Computed values

r2SCAN run on Mg1 Sn1 Zn1 (P6_3/mmc) finished: near-Fermi-level density of states (DOS, window half-width ≈ 0.2 eV) = 0.316 states/eV per atom
PBEsol run on Au5 Bi2 Co1 In2 (P3m1) (remark: doubtful) finished: near-Fermi-level density of states (DOS, window half-width ≈ 0.2 eV) = 0.477 states/eV per atom
WC run on Mg3In2Ga3 (Immm) finished: near-Fermi-level density of states (DOS, window half-width ≈ 0.2 eV) = 0.390 states/eV per atom
SCAN run on Al5 Fe1 Hf1 (P4/mmm), at 2.5 GPa finished: near-Fermi-level density of states (DOS, window half-width ≈ 0.2 eV) = 0.373 states/eV per atom
optPBE-vdW run on As1 Ni5 Ti1 (P4/mmm) finished: near-Fermi-level density of states (DOS, window half-width ≈ 0.2 eV) = 0.464 states/eV per atom
PBEsol run on Al1 Co7 (Fm-3m), (001)-plane biaxial strain: +2.25% finished: near-Fermi-level density of states (DOS, window half-width ≈ 0.2 eV) = 1.368 states/eV per atom, spin polarization near the Fermi level = -65.31 %, highest spin moment of any atom = 1.486 Bohr magnetons, MCA energy (positive for easy-axis anisotropy) = 0.009 meV per atom, MAE density (easy axis if positive) = 0.141 MJ/m³, μ_orb of the most magnetic element = 0.070 Bohr magnetons
r²SCAN+rVV10 run on Ag4 In1 Sb1 Sn2 (Pmm2) finished: near-Fermi-level density of states (DOS, window half-width ≈ 0.2 eV) = 0.344 states/eV per atom
MS1 run on Ag1 Cu4 Ni1 Sn2 (Pmm2) finished: near-Fermi-level density of states (DOS, window half-width ≈ 0.2 eV) = 0.355 states/eV per atom